DFT results

compound	case	functional	remark	ΣI_IR of their stretches (before the step, E ∥ surface normal) [km/mol]
(0001)-oriented α-Al$_2$O$_3$ with a hydroxylated surface (15.3 bridging OH sites/nm²)	those unreacted O-H bonds that were held in place (15 per cell) around the step O-H* + MoCl5 → O-MoCl4* + HCl, 1.4 nm² surface cell	finite-field PBEsol	not checked against measurements; each bond is taken as a local mode	85